With TM, we obtain for L12 Ni₃In an average DOS within approximately ±0.4 eV of the Fermi level of 0.900 states/eV per atom, a spin polarisation in the vicinity of the Fermi level of -38.40 % and a maximum site-projected spin moment of 0.298 μB.

Calculations on Au substituting for Zn in ilmenite-type ZnTiO3 [R-3] (1 in 8) with HISS (remark: doubtful) yield a theoretical largest spacing between adjacent energy levels near the Fermi level of 2.837 eV. When undoped ZnTiO3 (R-3) is measured, the band gap is 3.1 eV.

With PBEsol, we obtain for Zn at the Ni position (6-fold site) in cubic Ti₄Ni₇Ge₆ [Im-3m, no. 229] (1/14 substitution) a substitution energy of 1.82 eV.

With PBEsol, we obtain for a (110)-oriented surface of tetragonal ZnO (zinc oxide) [I4cm, no. 108] (t_film = 13.5 Å) a surface energy of 0.98 J m-2.

With HSE06, we obtain for the (110) tetragonal V₃Al surface [P4/mmm, no. 123] (t_film = 4.3 Å) a vacuum work function of 4.83 eV.

With r2SCAN, we obtain for the (11-20) trigonal KCdBiCl₆ surface [P312, no. 149] (t_film = 13.8 Å) an electron affinity of 3.49 eV.

With HSE06, we obtain for the (110) cubic Nb₂MoCo surface [Fm-3m, no. 225] (t_film = 8.8 Å) a theoretical VBM–CBM gap of 0.00 eV.

Calculations on a neutral interstitial H atom in tetragonal CaLa₆Te₈ [I4/mmm, no. 139] (supercell size: 30 atoms, reference: pure elements) with LDA (remark: doubtful: it includes the strain energy of another functional's geometry) yield a defect formation energy of -0.23 eV.